Calculated properties

Within scalar-relativistic PBE0, a neutral Rh atom interacting with a neutral Lu atom in vacuum (pair energy minus the sum of the isolated-atom energies, lowest state found) (remark: not checked against measurements) is found to have a V(r = 0.35 Å) of 10616.4 eV, a V(r = 0.4 Å) of 7247.8 eV, a V(r = 0.45 Å) of 5050.8 eV, a V(r = 0.5 Å) of 3536.1 eV, a V(r = 0.6 Å) of 1860.1 eV and a V(r = 0.7 Å) of 1050.5 eV.